Relaxed structures from a DFT study of Si on P's site at the Ga core of the 90° Shockley partial in GaP (F-43m)

They can include metastable forms and reference structures, such as a clean host or a free molecule. Learned potentials proposed many of the starting structures, and made any amorphous part.

The defect in the dipole's cell (Ga288P287Si, charge +1), relaxed in r2SCAN:
576
Lattice="18.8726 -18.9398 0.0166 21.1277 18.9398 -0.0294 0 0 15.4207" pbc="T T T"
Ga 23.959 -12.208 0.007
P 10.559 -9.873 0.013
P 17.277 -9.856 0.009
P 23.927 -9.854 0.008
Ga 19.508 -9.073 0.008
Ga 26.138 -9.072 0.002
P 19.539 -6.708 0.013
P 26.156 -6.717 0.009
Ga 28.372 -5.957 0.025
Ga 15.085 -5.894 0.015
Ga 21.768 -5.92 0.01
P 21.887 -3.553 0.01
P 28.435 -3.591 0.019
P 15.19 -3.527 0.03
Ga 17.466 -2.756 0.022
Ga 24.117 -2.757 0.001
P 3.303 -0.413 0.026
Ga 20.023 0.401 0.014
P 34.088 2.712 -0.001
P 20.323 2.754 0.01
P 13.814 2.89 -0.002
Ga 16.006 3.613 0.008
Ga 22.568 3.556 0.002
P 22.678 5.915 0.002
P 29.432 5.854 0.03
P 16.074 5.954 0.012
Ga 18.28 6.723 0.003
Ga 24.92 6.694 0.003
Ga 31.68 6.676 -0.006
P 11.669 9.067 -0.008
P 18.295 9.075 0.005
P 24.953 9.059 -0.005
Ga 13.879 9.824 0.029
Ga 27.189 9.848 0.004
Ga 20.505 9.864 -0.006
P 20.461 12.224 -0.014
P 27.161 12.217 -0.018
Ga 16.05 12.95 -0.006
Ga 22.675 13.011 -0.021
P 17.772 -0.402 0.053
Ga 29.417 3.467 0.086
P 13.851 12.169 0.071
Ga 30.658 -2.89 0.224
Ga 13.351 0.599 0.233
P 31.265 -0.598 0.746
Ga 11.104 0.635 1.234
P 33.333 -0.598 1.636
P 11.705 -3.413 1.839
P 10.575 2.891 1.791
P 16.336 -16.172 1.928
Ga 18.556 -15.373 1.93
P 18.437 -13.015 1.931
P 25.065 -13.016 1.921
Ga 13.917 -12.257 1.935
Ga 20.654 -12.228 1.93
P 13.908 -9.87 1.932
P 20.616 -9.868 1.932
P 27.223 -9.863 1.925
Ga 9.437 -9.053 1.941
Ga 16.152 -9.07 1.938
Ga 22.83 -9.077 1.934
Ga 29.44 -9.131 1.933
P 29.429 -6.798 1.94
P 9.44 -6.663 1.925
P 16.187 -6.695 1.948
P 22.855 -6.718 1.934
Ga 18.435 -5.917 1.942
Ga 25.07 -5.939 1.933
Ga 11.688 -5.809 1.886
P 4.801 -3.563 1.924
P 25.161 -3.577 1.928
Ga 33.751 -2.92 1.931
Ga 7.034 -2.762 1.936
Ga 20.805 -2.755 1.935
Ga 27.375 -2.823 1.94
Ga 14.05 -2.705 1.939
P 27.701 -0.464 1.869
P 21.123 -0.401 1.922
Ga 4.433 0.397 1.938
Ga 23.392 0.401 1.866
Ga 37.768 0.41 1.884
P 4.108 2.755 1.91
P 17.017 2.76 1.945
P 23.69 2.752 1.917
Ga 32.843 3.429 1.927
Ga 25.973 3.514 1.92
Ga 6.295 3.568 1.883
Ga 19.243 3.551 1.939
Ga 12.728 3.724 1.879
P 32.796 5.831 1.915
P 19.352 5.913 1.933
P 26.05 5.886 1.924
P 12.771 6.038 1.924
Ga 8.38 6.738 1.885
Ga 14.99 6.739 1.936
Ga 21.574 6.707 1.929
P 28.33 9.047 1.932
P 21.606 9.07 1.924
Ga 17.194 9.854 1.934
Ga 23.832 9.856 1.92
P 17.152 12.206 1.931
P 23.799 12.221 1.91
Ga 19.35 13.004 1.917
Ga 26.027 13.012 1.909
P 19.238 15.363 1.901
Ga 21.432 16.166 1.894
P 21.127 18.529 1.893
Ga 31.626 -6.05 2.042
P 18.555 -3.551 1.952
P 6.713 -0.398 1.976
Ga 16.735 0.402 2.005
Ga 28.308 6.659 1.961
P 14.99 9.077 1.953
P 14.482 -0.366 2.055
P 30.492 2.65 2.065
P 31.585 -3.712 2.174
Ga 29.856 0.363 2.374
Si 10.546 -0.295 3.465
Ga 26.593 0.38 3.748
Ga 34.307 0.387 3.71
Ga 23.964 -12.241 3.849
P 12.802 -6.639 3.834
P 8.26 -3.503 3.847
Ga 10.54 -2.668 3.792
P 3.337 -0.419 3.84
P 24.383 -0.413 3.825
P 36.606 -0.413 3.751
Ga 1.099 0.402 3.829
Ga 7.925 0.483 3.814
P 34.059 2.735 3.833
P 7.396 2.8 3.818
P 13.713 2.849 3.834
Ga 22.58 3.549 3.848
Ga 36.31 3.55 3.818
Ga 9.547 3.661 3.756
P 9.49 5.996 3.812
Ga 24.926 6.694 3.849
P 24.96 9.064 3.846
P 20.459 12.216 3.845
P 27.181 12.233 3.836
Ga 22.672 13.005 3.838
P 22.559 15.366 3.823
Ga 18.129 16.171 3.82
P 19.674 -16.178 3.853
Ga 21.881 -15.383 3.852
P 15.074 -13.027 3.857
P 21.76 -13.027 3.855
Ga 17.308 -12.231 3.856
P 10.556 -9.88 3.867
P 17.278 -9.866 3.86
P 23.916 -9.887 3.857
Ga 19.509 -9.08 3.859
Ga 26.118 -9.111 3.853
Ga 12.788 -9.034 3.851
P 26.115 -6.772 3.86
P 19.543 -6.717 3.862
Ga 28.334 -6.086 3.867
Ga 8.29 -5.877 3.857
Ga 15.067 -5.877 3.872
Ga 21.768 -5.923 3.859
P 28.325 -3.767 3.854
P 21.884 -3.561 3.857
P 34.843 -3.615 3.875
P 15.151 -3.502 3.885
Ga 3.644 -2.782 3.85
Ga 24.11 -2.77 3.851
Ga 17.446 -2.745 3.875
P 17.782 -0.394 3.931
Ga 20.052 0.4 3.874
Ga 13.354 0.521 3.928
P 27.071 2.709 3.873
P 20.334 2.754 3.859
Ga 15.956 3.569 3.866
P 29.425 5.849 3.916
P 16.044 5.927 3.869
P 22.685 5.912 3.851
Ga 18.261 6.702 3.86
Ga 31.679 6.665 3.851
Ga 11.685 6.77 3.855
P 11.668 9.099 3.862
P 18.287 9.059 3.859
Ga 13.891 9.817 3.89
Ga 20.498 9.855 3.853
Ga 27.198 9.857 3.853
P 13.87 12.151 3.929
Ga 16.052 12.968 3.865
Ga 29.4 3.462 3.984
Ga 30.441 -2.92 4.104
P 29.872 -0.613 4.647
P 27.796 -0.607 5.515
Ga 10.537 0.657 5.611
P 11.705 -3.439 5.746
P 33.423 -0.464 5.684
P 6.718 -0.381 5.706
Ga 4.448 0.398 5.731
Ga 37.743 0.402 5.688
Ga 8.385 6.741 5.747
Ga 21.438 16.174 5.749
P 21.137 18.538 5.713
P 16.317 -16.177 5.775
Ga 18.546 -15.382 5.777
P 18.429 -13.022 5.785
P 25.07 -13.01 5.776
Ga 13.95 -12.218 5.785
Ga 20.649 -12.236 5.782
P 20.609 -9.874 5.787
P 27.226 -9.857 5.781
P 13.924 -9.845 5.775
Ga 9.436 -9.058 5.798
Ga 16.166 -9.062 5.785
Ga 22.823 -9.085 5.781
Ga 29.438 -9.107 5.81
P 29.429 -6.772 5.816
P 9.437 -6.668 5.79
P 16.199 -6.696 5.783
P 22.843 -6.728 5.788
Ga 25.058 -5.963 5.787
Ga 18.444 -5.918 5.787
Ga 11.687 -5.832 5.775
P 4.81 -3.561 5.777
P 18.566 -3.556 5.786
P 25.127 -3.61 5.787
Ga 27.337 -2.914 5.765
Ga 20.814 -2.759 5.785
Ga 33.733 -2.829 5.787
Ga 7.039 -2.747 5.76
Ga 14.022 -2.679 5.815
P 21.134 -0.405 5.79
Ga 16.622 0.415 5.834
Ga 23.369 0.412 5.77
P 4.119 2.756 5.753
P 17.008 2.763 5.795
P 23.674 2.761 5.782
P 10.569 2.953 5.758
Ga 19.244 3.547 5.784
Ga 25.941 3.542 5.775
Ga 32.926 3.538 5.799
Ga 6.305 3.575 5.756
Ga 12.783 3.679 5.803
P 19.354 5.912 5.787
P 26.04 5.905 5.785
P 32.846 5.903 5.776
P 12.771 6.006 5.786
Ga 14.988 6.731 5.805
Ga 21.578 6.704 5.779
Ga 28.294 6.683 5.819
P 14.989 9.071 5.817
P 21.61 9.068 5.778
P 28.324 9.062 5.789
Ga 17.197 9.844 5.788
Ga 23.837 9.854 5.774
P 17.16 12.193 5.783
P 23.804 12.221 5.765
Ga 19.353 13.012 5.77
Ga 26.033 13.012 5.763
P 19.241 15.374 5.752
Ga 31.636 -6.037 5.869
P 14.273 -0.306 5.941
P 30.688 2.7 5.924
P 31.604 -3.697 5.95
Ga 31.285 0.407 6.227
P 9.842 -0.403 7.547
Ga 10.43 -2.73 7.635
P 24.532 -0.41 7.636
P 36.748 -0.421 7.645
Ga 26.84 0.385 7.586
Ga 34.541 0.373 7.563
P 19.671 -16.179 7.699
Ga 21.878 -15.386 7.697
P 15.079 -13.015 7.715
P 21.765 -13.023 7.704
Ga 17.312 -12.222 7.715
Ga 23.962 -12.206 7.694
P 10.559 -9.873 7.728
P 17.277 -9.856 7.716
P 23.929 -9.853 7.705
Ga 12.8 -9.057 7.707
Ga 19.508 -9.073 7.715
Ga 26.138 -9.068 7.706
P 12.831 -6.678 7.684
P 19.54 -6.708 7.719
P 26.156 -6.714 7.716
Ga 28.372 -5.957 7.736
Ga 8.268 -5.899 7.718
Ga 15.087 -5.897 7.709
Ga 21.768 -5.919 7.716
P 21.887 -3.553 7.716
P 28.435 -3.59 7.73
P 34.836 -3.64 7.701
P 8.188 -3.532 7.713
P 15.197 -3.529 7.697
Ga 3.671 -2.759 7.709
Ga 17.474 -2.755 7.711
Ga 24.117 -2.757 7.708
P 3.397 -0.394 7.692
P 17.794 -0.402 7.707
Ga 1.116 0.399 7.675
Ga 7.626 0.415 7.716
Ga 20.039 0.403 7.694
P 27.108 2.729 7.677
P 34.089 2.713 7.708
P 7.361 2.784 7.694
P 20.329 2.757 7.713
P 13.833 2.909 7.735
Ga 16.023 3.626 7.735
Ga 22.572 3.559 7.707
Ga 36.317 3.563 7.689
Ga 9.502 3.682 7.705
P 22.681 5.919 7.711
P 29.432 5.855 7.742
P 9.469 6.009 7.686
P 16.084 5.966 7.73
Ga 11.681 6.748 7.717
Ga 18.289 6.731 7.718
Ga 24.922 6.697 7.713
Ga 31.679 6.676 7.708
P 11.671 9.078 7.713
P 18.302 9.083 7.718
P 24.956 9.064 7.707
Ga 13.883 9.83 7.747
Ga 20.512 9.872 7.707
Ga 27.192 9.853 7.716
P 20.47 12.233 7.699
P 27.167 12.224 7.699
Ga 16.052 12.953 7.706
Ga 22.686 13.021 7.693
P 22.58 15.385 7.678
Ga 18.129 16.152 7.683
Ga 29.416 3.467 7.798
P 13.853 12.173 7.784
Ga 30.657 -2.889 7.936
Ga 13.387 0.615 7.995
P 31.263 -0.597 8.458
Ga 11.2 0.612 9.133
P 33.332 -0.596 9.346
P 11.78 -3.449 9.519
P 16.34 -16.17 9.632
Ga 18.56 -15.372 9.631
P 18.438 -13.014 9.636
P 25.048 -12.979 9.62
Ga 13.919 -12.256 9.645
Ga 20.657 -12.228 9.633
P 13.91 -9.87 9.641
P 20.615 -9.867 9.639
P 27.217 -9.84 9.636
Ga 16.154 -9.068 9.645
Ga 22.83 -9.077 9.637
P 16.187 -6.691 9.65
P 22.853 -6.717 9.642
P 9.451 -6.645 9.643
Ga 18.435 -5.914 9.647
Ga 25.067 -5.935 9.641
Ga 11.712 -5.836 9.591
P 25.157 -3.574 9.638
P 4.832 -3.537 9.646
Ga 33.751 -2.918 9.641
Ga 20.805 -2.752 9.64
Ga 14.124 -2.702 9.626
P 27.697 -0.463 9.581
P 21.122 -0.397 9.62
Ga 23.392 0.403 9.571
Ga 37.781 0.412 9.578
P 4.084 2.758 9.617
P 23.692 2.755 9.625
P 10.571 2.856 9.584
Ga 32.845 3.429 9.638
Ga 25.974 3.518 9.63
Ga 6.245 3.617 9.597
Ga 19.264 3.559 9.649
Ga 12.733 3.698 9.638
P 32.798 5.831 9.626
P 19.366 5.92 9.645
P 26.054 5.891 9.634
Ga 21.585 6.716 9.641
Ga 8.365 6.767 9.604
P 21.616 9.079 9.636
P 28.335 9.056 9.644
Ga 17.195 9.854 9.646
Ga 23.842 9.869 9.633
P 17.153 12.206 9.642
P 23.814 12.236 9.624
Ga 19.352 13.007 9.627
Ga 26.043 13.036 9.627
P 19.241 15.366 9.61
Ga 21.436 16.17 9.601
P 21.146 18.535 9.569
Ga 29.438 -9.122 9.651
Ga 9.44 -9.042 9.658
P 29.429 -6.791 9.653
P 18.554 -3.546 9.652
Ga 27.372 -2.822 9.65
Ga 7.064 -2.698 9.671
P 14.642 -0.384 9.709
P 6.751 -0.336 9.749
Ga 4.466 0.402 9.653
Ga 16.836 0.4 9.678
P 17.052 2.764 9.655
P 12.774 6.02 9.653
Ga 14.99 6.734 9.657
Ga 28.31 6.665 9.673
P 14.99 9.073 9.668
Ga 31.627 -6.046 9.755
P 30.492 2.65 9.776
P 31.585 -3.709 9.885
Ga 29.853 0.364 10.086
P 11.354 -0.369 11.287
Ga 34.314 0.388 11.416
Ga 10.751 -2.662 11.491
P 3.305 -0.412 11.53
P 24.373 -0.41 11.539
P 36.616 -0.411 11.45
Ga 1.08 0.401 11.524
Ga 26.586 0.382 11.46
P 34.063 2.735 11.541
P 13.756 2.771 11.542
P 7.29 2.893 11.536
Ga 36.314 3.551 11.526
Ga 9.476 3.686 11.507
P 9.469 6.019 11.518
P 27.22 12.28 11.549
Ga 22.671 13.007 11.547
P 22.554 15.367 11.532
Ga 18.129 16.172 11.528
P 19.658 -16.178 11.561
Ga 21.861 -15.379 11.563
P 15.077 -13.025 11.567
P 21.75 -13.023 11.565
Ga 17.311 -12.229 11.565
Ga 23.95 -12.228 11.562
P 10.561 -9.877 11.578
P 17.278 -9.862 11.57
P 23.909 -9.877 11.567
Ga 19.51 -9.077 11.569
Ga 26.11 -9.098 11.565
Ga 12.795 -9.036 11.565
P 26.111 -6.762 11.571
P 19.54 -6.712 11.573
P 12.813 -6.643 11.551
Ga 28.331 -6.081 11.578
Ga 15.077 -5.876 11.582
Ga 21.767 -5.922 11.57
Ga 8.337 -5.787 11.574
P 28.323 -3.763 11.565
P 21.878 -3.558 11.569
P 34.843 -3.615 11.584
P 15.173 -3.504 11.598
P 8.358 -3.371 11.569
Ga 3.636 -2.772 11.559
Ga 24.104 -2.769 11.563
Ga 17.464 -2.741 11.586
P 17.819 -0.392 11.642
Ga 13.553 0.393 11.629
Ga 20.075 0.401 11.588
P 27.07 2.71 11.583
P 20.349 2.758 11.571
Ga 15.962 3.553 11.574
Ga 22.59 3.555 11.559
P 16.051 5.913 11.58
P 22.697 5.921 11.562
P 29.427 5.851 11.626
Ga 18.263 6.699 11.571
Ga 24.937 6.708 11.56
Ga 31.681 6.667 11.562
Ga 11.675 6.764 11.574
P 11.666 9.095 11.575
P 18.288 9.056 11.569
P 24.977 9.083 11.556
Ga 13.888 9.815 11.602
Ga 20.498 9.855 11.563
Ga 27.218 9.891 11.564
P 13.87 12.15 11.639
P 20.458 12.216 11.554
Ga 16.051 12.968 11.575
Ga 7.744 0.585 11.748
Ga 29.4 3.463 11.694
Ga 30.44 -2.917 11.815
P 29.87 -0.612 12.358
Ga 9.943 0.589 12.851
P 27.794 -0.605 13.226
P 33.428 -0.464 13.392
Ga 37.738 0.401 13.397
P 10.527 2.83 13.396
P 21.126 18.537 13.42
P 16.314 -16.178 13.488
Ga 18.541 -15.381 13.492
P 18.427 -13.02 13.497
P 25.044 -12.982 13.501
Ga 13.953 -12.217 13.497
Ga 20.648 -12.234 13.497
P 20.607 -9.872 13.5
P 13.927 -9.843 13.491
P 27.218 -9.844 13.491
Ga 16.167 -9.058 13.499
Ga 22.822 -9.086 13.499
Ga 29.433 -9.104 13.517
Ga 9.44 -9.046 13.504
P 29.428 -6.77 13.525
P 9.449 -6.651 13.498
P 16.198 -6.69 13.503
P 22.842 -6.728 13.501
Ga 25.055 -5.961 13.502
Ga 18.443 -5.913 13.504
Ga 11.703 -5.83 13.495
P 4.799 -3.567 13.478
P 18.562 -3.55 13.51
P 25.125 -3.608 13.499
P 11.754 -3.438 13.499
Ga 27.335 -2.912 13.476
Ga 20.811 -2.756 13.503
Ga 33.734 -2.828 13.497
Ga 7.015 -2.713 13.468
Ga 14.071 -2.682 13.547
P 6.478 -0.395 13.481
P 21.125 -0.402 13.52
Ga 4.294 0.393 13.489
Ga 23.363 0.412 13.49
P 4.071 2.761 13.477
P 17.026 2.758 13.506
P 23.674 2.762 13.497
Ga 19.252 3.546 13.495
Ga 25.941 3.544 13.487
Ga 32.929 3.537 13.509
Ga 6.244 3.611 13.482
Ga 12.726 3.59 13.466
P 12.756 5.943 13.481
P 19.358 5.91 13.497
P 26.042 5.909 13.495
P 32.849 5.903 13.486
Ga 14.966 6.703 13.506
Ga 21.58 6.703 13.489
Ga 28.296 6.688 13.528
Ga 8.367 6.757 13.452
P 14.98 9.05 13.524
P 21.611 9.067 13.488
P 28.329 9.069 13.498
Ga 17.188 9.833 13.496
Ga 23.837 9.853 13.483
P 17.154 12.185 13.492
P 23.801 12.217 13.473
Ga 19.346 13.006 13.479
Ga 26.028 13.013 13.469
P 19.233 15.37 13.46
Ga 21.428 16.172 13.456
Ga 31.635 -6.036 13.578
Ga 16.677 0.406 13.566
P 30.691 2.7 13.633
P 31.605 -3.696 13.66
P 14.386 -0.329 13.683
Ga 31.288 0.408 13.935
P 9.78 -0.378 15.025
Ga 10.396 -2.671 15.332
Ga 26.841 0.385 15.297
Ga 34.543 0.371 15.276
Ga 9.485 3.66 15.314
P 19.658 -16.179 15.422
Ga 21.865 -15.382 15.423
P 15.079 -13.016 15.428
P 21.76 -13.021 15.425
Ga 17.311 -12.223 15.428
Ga 12.798 -9.052 15.423
P 12.828 -6.671 15.411
Ga 8.262 -5.901 15.422
P 34.835 -3.642 15.411
P 8.175 -3.539 15.403
Ga 3.647 -2.772 15.411
P 24.532 -0.41 15.351
P 36.751 -0.421 15.36
Ga 1.056 0.396 15.413
Ga 7.584 0.371 15.377
P 27.109 2.729 15.388
P 7.347 2.758 15.374
Ga 36.316 3.562 15.402
P 9.461 5.992 15.367
Ga 11.673 6.733 15.397
P 22.56 15.372 15.385
Ga 18.128 16.151 15.394
